## Y4AuZn (P4/mmm, no. 123), +2.4% biaxial strain in the (001) plane, other dimensions held
BEEF-vdW results
electronic density of states near the Fermi level (within about 0.2 eV): 1.637 states/eV per atom
energy relative to the unstrained structure: 11.64 meV per atom
mean in-plane stress σ_∥ (positive = tensile): 2.720 GPa

## In2Zr2Se3S3 (Pm, no. 6), +3% biaxial strain in the (001) plane
DFT-HSE06 results
electronic density of states near the Fermi level (within about 0.2 eV): 0.586 states/eV per atom
energy relative to the unstrained structure: 9.482 meV per atom
mean in-plane stress σ_∥ (positive = tensile): 0.448 GPa